DFT results

With r2SCAN, we obtain for Cu1 Dy2 Rb1 S4 (space group Cmcm) a volume of 23 Å³/atom.
Calculations on C$_4$H$_7$NO$_6$ (space group P2$_1$/c) with r2SCAN+rVV10 yield a volume of 9 Å³/atom.
With r2SCAN, we obtain for As1 F6 K2 Tl1 (space group P1) a volume of 19 Å³/atom.
With r2SCAN, we obtain for Ag1 Sr2 Zn2 (space group C2/m) a volume of 28 Å³/atom.
Calculations on In1 Ni3 Sn5 (space group C2/m) with r2SCAN yield a volume of 22 Å³/atom.
Calculations on Ag2 Ce1 S4 Tl2 (space group C2/m) with r2SCAN+rVV10 yield a volume of 24 Å³/atom.
With r2SCAN+rVV10, we obtain for Sc1 Sn1 Te3 (space group P2$_1$/m) a volume of 31 Å³/atom.
With r2SCAN, we obtain for Al2 Cu5 Zn1 (space group I4/mmm) a volume of 12 Å³/atom.
Calculations on C$_{20}$H$_{18}$Br$_4$Cl$_2$I$_2$N$_2$O$_2$ (space group P-1) with r2SCAN+rVV10 yield a volume of 13 Å³/atom.
Calculations on Mg2 Np1 Rb3 Se6 (space group C2/m) with r2SCAN+rVV10 yield a volume of 28 Å³/atom.
Calculations on Hf4Zr3N8 (space group C2/m) with r2SCAN yield a volume of 12 Å³/atom.
With r2SCAN, we obtain for Ca4 La1 Sr1 (space group P4/mmm) a volume of 45 Å³/atom.
Calculations on L10 CoNi (space group P4/mmm) with r2SCAN yield a volume of 11 Å³/atom.
Calculations on O13 Sb6 (space group P2$_1$/m) with r2SCAN yield a volume of 14 Å³/atom.
Calculations on C$_7$H$_{14}$BiNO$_2$S$_2$ (space group P2$_1$) with r2SCAN+rVV10 yield a volume of 10 Å³/atom.
With r2SCAN, we obtain for VWMoCr (space group F-43m) a volume of 14 Å³/atom.